DFT results

r²SCAN predicts that Ga3 Pt5 in Cmmm has an unscreened intraband plasma energy of 4.84 eV, an unscreened plasma energy (minimum over polarisation directions) of 3.43 eV, a total solar absorptance of an opaque surface of 44 %, a T_vis of a 10 nm film of 20 % and an average interband ε₂ between 800 and 2500 nm of 25.